Simulation summary

Within transition-state theory on r²SCAN+rVV10, (cyclopentadienyl)tris(dimethylamido)hafnium adsorbed on a full inhibitor layer of (dimethylamino)trimethylsilane (bound by SiMe3(NMe2) → SiC5H14N* + ½ H2; 1.9 per nm²) on clean (0001) facet of Ru (1.57 nm² cell, gas at 10 Pa) (remark: not checked against measurements; with estimated vibrations) is found to have a lg θ_eq for molecular adsorption at 250 °C, with no reactions considered of -8.6.
Within transition-state theory on rev-vdW-DF2//r²SCAN+rVV10, the reaction MoO2(acac)2 → C10H13MoO6* + H* (by C-H scission, on the surface's metal atoms; MoO2(acac)2 = bis(acetylacetonato)dioxomolybdenum) at a full inhibitor layer of butanethiol (bound by BuSH → C4H9S* + ½ H2; 5.6 per nm²) on TiN(100) (clean surface) (1.78 nm² cell, gas at 10 Pa) (remark: not checked against measurements; from a constrained structure, not a true saddle; its electronic state is in doubt; the reference layer relaxed to a lower form; with estimated vibrations) is found to have an activation energy of the reaction from the adsorbed state, from the local Arrhenius slope at 250 °C of 4.14 eV and a lg(k/s⁻¹) for the reaction starting from the adsorbed state, 250 °C of -30.8.
Within transition-state theory on r²SCAN+rVV10, the reaction MoO2Br2 → MoO2Br* + Br* on non-crystalline RuO2 skin on Ru(0001) carrying 3.8 OH groups per nm² (native oxide of ruthenium, modelled) (1.57 nm² cell, gas at 10 Pa) (remark: this method missed its lab check on sticking probabilities; includes a change of the surface's moments; one patch of a glass that a learned potential made; the adsorbed molecule has a nearly broken bond; the saddle may be that of another motion; with estimated vibrations) is found to have a log10 A (s⁻¹), reaction from the adsorbed state, 250 °C of 13.5 and a lg(k/s⁻¹) for the reaction starting from the adsorbed state, 250 °C of 0.4.
Within transition-state theory on optB88-vdW//r²SCAN+rVV10, the reaction [C4H9S]* + MoO2Cl2 → Cl* + [C4H9S]MoO2Cl* at a full inhibitor layer of butanethiol (bound by BuSH → C4H9S* + ½ H2; 6.1 per nm²) on clean (110) facet of W (1.48 nm² cell, gas at 10 Pa) (remark: not checked against measurements; from a constrained structure, not a true saddle; the top may be a constrained point on the way into the layer; with estimated vibrations) is found to have a log10 of the rate constant of the reverse reaction in s⁻¹ at 400 °C of -4.6 and a log10 γ (γ = reaction probability per collision) at 400 °C of -19.1.
Within ωB97M-V//r²SCAN+rVV10, the reaction Ru(tmm)(CO)3 → Ru(tmm)(CO)2* + CO (Ru(tmm)(CO)3 = tricarbonyl(trimethylenemethane)ruthenium) at a full inhibitor layer of butanethiol (bound by BuSH → C4H9S* + H*; 0.7 per nm²) on dried amorphous SiO2 with 1.4 × 10¹⁴ free OH/cm² and strained, exposed surface Si (1.45 nm² cell) (remark: not checked against measurements; one patch of a glass that a learned potential made; the slab has a lower form) is found to have a reaction energy before product desorption, relative to the separated reactants of 0.49 eV and a reaction energy including product desorption, relative to the separated reactants of 0.74 eV.
The reaction Ru(tmm)(CO)3 → Ru(tmm)(CO)2* + CO (Ru(tmm)(CO)3 = tricarbonyl(trimethylenemethane)ruthenium) on aminated monoclinic HfO2(001) surface with 3.8 NH2 and 3.8 OH groups per nm² (all in bridging sites) (1.06 nm² cell) was studied in r²SCAN+rVV10 (remark: the slab has a lower form), where its Bader charge on the reacting O atom in the transition state equals -1.29 e, its Bader charge on the reacting Ru atom in the transition state equals 0.85 e and its Bader charge on the reacting C atom in the transition state equals 1.13 e.
The reaction O-H* + Ru(EtCp)(dmpd) → O-Ru(EtCp)* + Hdmpd (Ru(EtCp)(dmpd) = (2,4-dimethylpentadienyl)(ethylcyclopentadienyl)ruthenium) on amorphous WO3 with 4.1 OH/nm² (model of the native oxide on W) (1.46 nm² cell, gas at 10 Pa) was studied in transition-state theory on rev-vdW-DF2//r²SCAN+rVV10 (remark: not checked against measurements; one patch of a glass that a learned potential made), where its E_a,des of the gaseous product at 250 °C (Arrhenius) equals 1.13 eV and its common logarithm of k_des in s⁻¹ for the volatile product at 250 °C equals 9.4.
The reaction MoCl5 → MoCl4* + Cl* at a full inhibitor layer of aniline (bound by aniline + OH* → C6H6N* + H2O; 4.9 per nm²) on wurtzite-phase ZnO(0001) hydroxylated to a coverage of 5.6 bridge-bonded OH per nm² (1.44 nm² cell) was studied in rev-vdW-DF2//r²SCAN+rVV10 (remark: not checked against measurements; a structure isn't fully relaxed; from a constrained structure, not a true saddle; the polar slab has an unscreened field), where its transition-state energy referenced to the reactants at infinite separation equals 6.29 eV and its shift of the transition-state energy by the inhibitor, inhibited less uninhibited surface, each at its best site equals 10.06 eV.